{"formula": "(C4H8O2)(I2)", "sg": "C2/m", "xc": "r2SCAN+D4", "net spin moment [μ_B/atom]": 0.00}
{"formula": "cubic Rb2LiGdBr6", "sg": "Fm-3m, cubic", "xc": "PBE", "net spin moment [μ_B/atom]": 0.70}
{"formula": "orthorhombic SrPd5Si3", "sg": "Cmcm, orthorhombic", "xc": "LDA", "net spin moment [μ_B/atom]": 0.00}
{"formula": "monoclinic ScVO3", "sg": "Cc, monoclinic", "xc": "r2SCAN", "remark": "the magnetic order is undecided", "net spin moment [μ_B/atom]": 0.00}